Simulation summary

hexagonal NiScSn(10-10) surface [P-62m, hexagonal], 18.5 Å film by DFT (r2SCAN) => nearest-neighbor distance averaged over all atoms 2.656 Å, height difference between the highest and lowest nuclei in the film 17.00 Å, minimum interatomic distance 2.565 Å
trigonal Ga2Mn2Si(0001) surface [P-3m1, trigonal], 14.9 Å film by DFT (r2SCAN) => nearest-neighbor distance averaged over all atoms 2.472 Å, height difference between the highest and lowest nuclei in the film 14.02 Å, minimum interatomic distance 2.362 Å
orthorhombic MoO4Zr(100) surface [Cmmm, orthorhombic], 6.7 Å film by DFT (r2SCAN) => nearest-neighbor distance averaged over all atoms 1.955 Å, height difference between the highest and lowest nuclei in the film 6.234 Å, minimum interatomic distance 1.855 Å
monoclinic Cu4La3Pt2(110) surface [C2/m, monoclinic], 7.9 Å film by DFT (r2SCAN) => nearest-neighbor distance averaged over all atoms 2.599 Å, height difference between the highest and lowest nuclei in the film 6.262 Å, minimum interatomic distance 2.412 Å
trigonal Co2Fe7(10-10) surface [P-3m1, trigonal], 10.3 Å film by DFT-PBEsol => nearest-neighbor distance averaged over all atoms 2.365 Å, height difference between the highest and lowest nuclei in the film 9.069 Å, minimum interatomic distance 2.257 Å
monoclinic BrISc [P2_1/m, monoclinic], 2D sheet, 1 layer by r2SCAN+D3(BJ) => nearest-neighbor distance averaged over all atoms 2.798 Å, thickness excluding van der Waals radii 3.798 Å, cell parameter a 3.895 Å, cell length b 6.664 Å
AgMgSc4, thin film exposing the (101) face, about 13 Å thick, with Y for the outermost Sc by DFT-PBEsol => nearest-neighbor distance averaged over all atoms 3.056 Å, thickness excluding van der Waals radii 11.59 Å, substituent–host nearest-neighbor distance in the film 3.117 Å
rhombohedral Co3Cu3Pt(11-20) surface [R3m, rhombohedral], 3.8 Å film by DFT (r2SCAN) => nearest-neighbor distance averaged over all atoms 2.387 Å, height difference between the highest and lowest nuclei in the film 2.843 Å, minimum interatomic distance 2.106 Å
tetragonal GaIn4P5(100) surface [I-4m2, tetragonal], 6.1 Å film by hybrid DFT (HSE06) => nearest-neighbor distance averaged over all atoms 2.484 Å, height difference between the highest and lowest nuclei in the film 4.596 Å, minimum interatomic distance 2.367 Å
PtAg, (10-11) film, about 9 Å thick ({20-21} on the underlying hexagonal axes), with Cu for the outermost Ag by DFT-PBEsol => nearest-neighbor distance averaged over all atoms 2.634 Å, thickness excluding van der Waals radii 8.600 Å, substituent–host nearest-neighbor distance in the film 2.515 Å
rhombohedral AgBaZn2(11-20) surface [R3m, rhombohedral], 9.0 Å film by DFT (r2SCAN) => nearest-neighbor distance averaged over all atoms 2.797 Å, height difference between the highest and lowest nuclei in the film 7.217 Å, minimum interatomic distance 2.575 Å
tetragonal Pt7Si2Zr(100) surface [I4/mmm, tetragonal], 4.0 Å film by DFT (r2SCAN) => nearest-neighbor distance averaged over all atoms 2.475 Å, height difference between the highest and lowest nuclei in the film 2.049 Å, minimum interatomic distance 2.430 Å
orthorhombic Cr4N(010) surface [Fdd2, orthorhombic], 9.2 Å film by DFT (r2SCAN) => nearest-neighbor distance averaged over all atoms 1.901 Å, height difference between the highest and lowest nuclei in the film 8.104 Å, minimum interatomic distance 1.830 Å
orthorhombic CuGaZr(100) surface [Pnma, orthorhombic], 12.9 Å film by DFT (r2SCAN) => nearest-neighbor distance averaged over all atoms 2.545 Å, height difference between the highest and lowest nuclei in the film 12.28 Å, minimum interatomic distance 2.405 Å
LaAuInGa2 [Imm2], (100) surface, 4.3 Å film by DFT (r2SCAN) => nearest-neighbor distance averaged over all atoms 2.780 Å, height difference between the highest and lowest nuclei in the film 3.254 Å, minimum interatomic distance 2.653 Å
CaAgGe2 [P21/m], (010) surface, 6.4 Å film by DFT (r2SCAN) => nearest-neighbor distance averaged over all atoms 2.649 Å, height difference between the highest and lowest nuclei in the film 4.507 Å, minimum interatomic distance 2.424 Å